{"formula": "monoclinic LaNb3O9", "sg": "C2", "xc": "r²SCAN", "hole mass 13° off [10−1] [mₑ]": 2.2, "m_h* (22° from a*) [mₑ]": 2.7, "m_h* (∥ b) [mₑ]": 2.9}
{"formula": "brenkite (Ca2(CO3)F2)", "xc": "r²SCAN", "m_h* (∥ b) [mₑ]": 38, "effective mass of holes in the c direction [mₑ]": 39}
{"formula": "K3PbIn3Br8", "sg": "R-3m", "xc": "r2SCAN+rVV10", "m_h (∥ ab) [mₑ]": 2.6, "effective mass of holes in the c direction [mₑ]": 7.4}
{"formula": "chalcopyrite In0.5Al0.5As", "xc": "r2SCAN+rVV10", "m_h (∥ ab) [mₑ]": 0.49, "effective mass of holes in the c direction [mₑ]": 0.47}
{"formula": "rhombohedral potassium iodate (KIO3)", "sg": "R3c", "xc": "r²SCAN", "m_h (∥ ab) [mₑ]": 1.2, "effective mass of holes in the c direction [mₑ]": 1.1}
{"formula": "monoclinic ordered LaBr2.5Cl0.5", "sg": "Pm", "xc": "r2SCAN+rVV10", "m_h* (∥ b) [mₑ]": 1.6, "hole mass 4° off [101] [mₑ]": 1.6, "hole mass 4° off [10−1] [mₑ]": 6.3}
{"formula": "monoclinic Ca2YRuO6", "sg": "P21/c", "xc": "r²SCAN", "hole effective mass at 14° from the normal to the ab plane [mₑ]": 2.8, "m_h* (∥ b) [mₑ]": 4.7, "hole effective mass at 14° from the a axis [mₑ]": 6.5}
{"formula": "monoclinic Bi2ZnS4", "sg": "C2/m", "xc": "r²SCAN", "m_h at 18° to [001] [mₑ]": 0.75, "m_h* (∥ b) [mₑ]": 1.1, "m_h* (18° from a*) [mₑ]": 1.2}
{"formula": "orthorhombic BaCuPuSe3", "sg": "Cmcm", "xc": "r2SCAN+rVV10", "effective mass of holes in the c direction [mₑ]": 0.37, "hole effective mass along the a axis [mₑ]": 1.4}
{"formula": "tetragonal Mg2NH", "sg": "I41/amd", "xc": "r²SCAN", "m_h (∥ ab) [mₑ]": 2.9, "effective mass of holes in the c direction [mₑ]": 1.4}
{"formula": "C18H15NO2", "sg": "P-1", "xc": "r2SCAN+rVV10", "hole mass 19° off [111] [mₑ]": 5.2, "m_h at 14° to [001] [mₑ]": 24, "hole mass 17° off [1−1−1] [mₑ]": 49}
{"formula": "orthorhombic C11H8N2", "sg": "Fdd2", "xc": "r2SCAN+rVV10", "effective mass of holes in the c direction [mₑ]": 6.4, "m_h* (∥ b) [mₑ]": 11, "hole effective mass along the a axis [mₑ]": 14}
{"formula": "monoclinic Rb2PbPuSe4", "sg": "P2/m", "xc": "r2SCAN+rVV10", "hole effective mass at 5° from the a axis [mₑ]": 0.52, "m_h* (∥ b) [mₑ]": 1.5, "hole effective mass at 5° from the normal to the ab plane [mₑ]": 3.9}
{"formula": "monoclinic Na2DyTmS4", "sg": "P2/m", "xc": "r²SCAN", "hole effective mass along the a axis [mₑ]": 0.71, "m_h* (∥ b) [mₑ]": 0.71, "out-of-plane hole effective mass (⊥ ab) [mₑ]": 3.3}
{"formula": "rhombohedral C16H13N3O3", "sg": "R3", "xc": "r2SCAN+rVV10", "m_h (∥ ab) [mₑ]": 17, "effective mass of holes in the c direction [mₑ]": 6.6}
{"formula": "monoclinic Ba6RhAs2Cl3", "sg": "C2/m", "xc": "r2SCAN+rVV10", "m_h* (∥ b) [mₑ]": 5.9, "hole effective mass along the a axis [mₑ]": 6.6, "out-of-plane hole effective mass (⊥ ab) [mₑ]": 16}
{"formula": "orthorhombic MgCdPtO4", "sg": "Imma", "xc": "r²SCAN", "effective mass of holes in the c direction [mₑ]": 1.6, "hole effective mass along the a axis [mₑ]": 2.0, "m_h* (∥ b) [mₑ]": 3.1}
{"formula": "La3MgGaSe7", "sg": "P63", "xc": "r2SCAN+rVV10", "m_h (∥ ab) [mₑ]": 1.6, "effective mass of holes in the c direction [mₑ]": 0.38}
{"formula": "NaLi2Rh3O6", "sg": "C2/m", "xc": "r²SCAN", "m_h* (∥ b) [mₑ]": 4.2, "hole effective mass at 25° from the normal to the ab plane [mₑ]": 5.8, "hole mass 2° off [10−1] [mₑ]": 15}
{"formula": "monoclinic Li5SbO4", "sg": "P21/m", "xc": "r²SCAN", "hole effective mass at 14° from the a axis [mₑ]": 1.0, "hole effective mass at 14° from the normal to the ab plane [mₑ]": 6.8, "m_h* (∥ b) [mₑ]": 6.9}
{"formula": "rhombohedral Na2YPuO6", "sg": "R3", "xc": "r²SCAN", "m_h (∥ ab) [mₑ]": 4.3, "effective mass of holes in the c direction [mₑ]": 3.8}
{"formula": "monoclinic Ba2Cu(PO4)2", "sg": "C2/m", "xc": "r²SCAN", "hole effective mass at 7° from the a axis [mₑ]": 8.7, "m_h* (∥ b) [mₑ]": 17, "hole effective mass at 7° from the normal to the ab plane [mₑ]": 32}
{"formula": "monoclinic VCl2·2H2O", "sg": "C2/m", "xc": "r2SCAN+U+rVV10", "m_h* (∥ b) [mₑ]": 22, "hole effective mass at 2° from the a axis [mₑ]": 32}
{"formula": "orthorhombic lithium orthoniobate (Li3NbO4)", "sg": "Pmn21", "xc": "r²SCAN", "effective mass of holes in the c direction [mₑ]": 4.8, "hole effective mass along the a axis [mₑ]": 5.0, "m_h* (∥ b) [mₑ]": 16}
{"formula": "NaPbClF2", "sg": "Cmcm", "xc": "r²SCAN", "hole effective mass along the a axis [mₑ]": 0.99, "effective mass of holes in the c direction [mₑ]": 7.8, "m_h* (∥ b) [mₑ]": 33}
{"formula": "triclinic C5H3Ag2N2O5V", "sg": "P-1", "xc": "r2SCAN+rVV10", "m_h* (34° from a*) [mₑ]": 15, "hole mass 22° off [110] [mₑ]": 30}
{"formula": "rhombohedral Pb9(ClO4)2F16", "sg": "R-3", "xc": "r2SCAN+rVV10", "m_h (∥ ab) [mₑ]": 16}
{"formula": "rhombohedral Zn2Al3CrO8", "sg": "R-3m", "xc": "r2SCAN+U", "m_h (∥ ab) [mₑ]": 7.2, "effective mass of holes in the c direction [mₑ]": 15}
{"formula": "triclinic BaVO3(IO3)", "sg": "P1", "xc": "r²SCAN", "hole effective mass at 7° from the a axis [mₑ]": 2.0, "hole mass 8° off the (010) normal [mₑ]": 5.6}
{"formula": "orthorhombic Dy2ZnS4", "sg": "Pnma", "xc": "r²SCAN", "hole effective mass along the a axis [mₑ]": 0.62, "m_h* (∥ b) [mₑ]": 1.0, "effective mass of holes in the c direction [mₑ]": 1.1}
{"formula": "PdTi2S6", "sg": "P-1", "xc": "r2SCAN+rVV10", "hole effective mass at 19° from the a axis [mₑ]": 0.38, "hole mass 8° off [101] [mₑ]": 2.9, "hole mass 3° off the (010) normal [mₑ]": 30}
{"formula": "triclinic C16H8O3", "sg": "P-1", "xc": "r2SCAN+rVV10", "m_h* (18° from a*) [mₑ]": 0.81, "hole effective mass m_h* at 15° from [010] [mₑ]": 3.1}